Computed values

With r2SCAN+U shifted to the HSE06 gap, we obtain for triclinic RbSn$_{2}$MoF$_{8}$ (P-1, No. 2) a zero-frequency electronic refractive index of 1.70, an optical permittivity ε$_{opt}$ of 2.90, a real part of the complex refractive index at 589 nm of 1.74, a Δn (long-wavelength limit) of 0.082, a Δn at 589 nm of 0.095 and a V-number of 24.
Calculations on SnGe6Se8 (R-3) with r2SCAN+rVV10 yield a pressure coefficient of the band gap dE_g/dP of -73.5 meV/GPa, a calculated bandgap volume deformation potential α$_{V}$ of 1.64 eV, a calculated volume deformation potential of the minimum direct band gap of 2.21 eV and a bulk modulus (K) of 22.4 GPa.
Calculations on orthorhombic Ca$_{3}$Co$_{8}$B$_{6}$ (Fmmm, No. 69) with r2SCAN meta-GGA yield a bulk modulus B of 179 GPa.
With r2SCAN meta-GGA, we obtain for Ba3Zn3Si2 (Cmcm) a cell volume per atom of 28.9 Å³ per atom.
Calculations on tetragonal MgZr$_{12}$Al$_{3}$ (P4/mmm, No. 123) with r2SCAN meta-GGA yield an Im ε$_{inter}$ at ħω = 3 eV of 16 and an Im ε$_{inter}$ at ħω = 5 eV of 5.9.
With r2SCAN+rVV10, we obtain for C13H14N2O3 (P-1) a nearest-neighbour H–N distance of 1.02 Å, a nearest-neighbour C–H distance of 1.08 Å, a nearest-neighbour C–N distance of 1.16 Å, a nearest-neighbour C–O distance of 1.23 Å and a shortest C–C distance of 1.38 Å.
With r2SCAN+rVV10 shifted to the HSE06 gap, we obtain for monoclinic HgAuBr$_{4}$ (C2/c, No. 15) a calculated onset–gap separation (E$_{onset}$ − E$_{gap}$) of 0.17 eV, a direct absorption edge (α = 10 μm⁻¹) of 1.45 eV, an α at 589 nm (direct transitions only) of 0.00 per μm and an ideal solar cell efficiency η (thickness L = 0.5 μm, direct absorption) of 14.9 %.
Calculations on tetragonal Sc$_{2}$Rh$_{5}$InB$_{2}$ (P4/mbm, No. 127) with r2SCAN meta-GGA yield a bare plasma frequency ω$_{pl}$ of 2.60 eV, a Fermi-surface rms average of v$_{F}$ of 3.83 ×10⁵ m/s, a product of resistivity and mean free path of 29.6 ×10⁻¹⁶ Ω m², a ħω_p,min of 2.05 eV, a maximum Drude plasma frequency of 3.45 eV and a ρλ product along the best axis of 17.7 ×10⁻¹⁶ Ω m².
Calculations on orthorhombic Sc$_{6}$Cu$_{5}$Si (Cmmm, No. 65) with r2SCAN meta-GGA yield a mean Bader charge on scandium atoms of 1.49 e, a mean Bader charge on copper atoms of -1.42 e and a mean Bader charge on silicon atoms of -1.86 e.
Calculations on Hf4ZrGa (C2/m) with r2SCAN meta-GGA yield an average Bader volume per Hf atom of 20.9 Å3, an average Bader volume per Zr atom of 18.9 Å3 and an average Bader volume per Ga atom of 23.2 Å3.
Calculations on triclinic CrTi$_{2}$O$_{5}$ (P-1, No. 2) with r2SCAN+U yield a second-order elastic constant C$_{45}$ of 8.1 GPa, a second-order elastic constant C$_{46}$ of -2.3 GPa and a second-order elastic constant C$_{56}$ of 0.3 GPa.
Calculations on Cs2ZnGeS4 (Fddd, #70) with r2SCAN+rVV10 yield an electron effective mass m$_{e}$* along the c direction of 0.54 m_0, an a-axis electron effective mass of 0.60 m_0 and an electron m* (∥ b) of 0.61 m_0.
With r2SCAN+rVV10, we obtain for monoclinic WTeSe (C2/m, No. 12) a second-order elastic constant C$_{11}$ of 37.3 GPa, a second-order elastic constant C$_{12}$ of 27.8 GPa, a second-order elastic constant C$_{13}$ of 36.6 GPa, a second-order elastic constant C$_{22}$ of 129 GPa, a second-order elastic constant C$_{23}$ of 46.8 GPa and a second-order elastic constant C$_{33}$ of 146 GPa.
With r2SCAN+U, we obtain for monoclinic CuMn$_{4}$O$_{8}$ (C2/m, No. 12) a net magnetic moment μ of 1.00 μB/atom.
With r2SCAN+rVV10, we obtain for RbSb (P21/c) a splitting of the top two valence bands of 0.00 eV.
Calculations on monoclinic C$_{9}$H$_{7}$NS$_{2}$ (P2$_{1}$/c, No. 14) with r2SCAN+rVV10 shifted to the HSE06 gap yield a principal refractive index at 589 nm (47° from a) of 1.66, a RI at 589 nm (along b) of 2.20 and a refractive index (589 nm, 30° from c) of 2.21.
With r2SCAN+rVV10, we obtain for C6H8O6U (P-1) a nearest-neighbour H–C distance of 1.09 Å, a nearest-neighbour C–O distance of 1.25 Å and a nearest-neighbour U–O distance of 1.77 Å.
With r2SCAN+U+rVV10, we obtain for monoclinic CdMnI$_{4}$ (C2/m, No. 12) an energy above the convex hull of 3 meV per atom, a density ρ of 5.34 g/cm³ and an energy of formation including the spin-orbit interaction of -0.760 eV atom⁻¹.
Calculations on orthorhombic (SOF$_{3}$)(AsF$_{6}$) (Pnma, No. 62) with HSE06 hybrid DFT yield a calculated lowest direct bandgap of 7.35 eV and a calculated E$_{g}$ (with SOC) of 7.33 eV.
Calculations on CsFe(CO3)2 (R-3) with r2SCAN+U yield a maximum integrated spin magnetization within an atomic sphere of 4.06 μB.
Calculations on Rb2TiTeSe2 (Cmcm) with r2SCAN+rVV10 yield a mean Bader charge on rubidium atoms of 0.80 e, a mean Bader charge on titanium atoms of 1.65 e, a mean Bader charge on tellurium atoms of -1.08 e and a mean Bader charge on selenium atoms of -1.09 e.
Calculations on rhombohedral AgRuO$_{3}$ (R-3, No. 148) with r2SCAN meta-GGA yield an effective mass of electrons of 4.50 m_0.
Calculations on triclinic ZrSe$_{2}$IBr (P-1, No. 2) with r2SCAN+rVV10 yield an effective mass of electrons of 2.90 m_0.
With r2SCAN shifted to the HSE06 gap, we obtain for monoclinic BiMoO$_{4}$F (P2$_{1}$/c, No. 14) a direct absorption edge (α = 1 μm⁻¹) of 4.30 eV, a calculated onset–gap separation (E$_{onset}$ − E$_{gap}$) of 0.17 eV, a direct absorption edge (α = 10 μm⁻¹) of 4.36 eV, an α at 589 nm (direct transitions only) of 0.00 per μm and an ideal solar cell efficiency η (thickness L = 0.5 μm, direct absorption) of 0.0 %.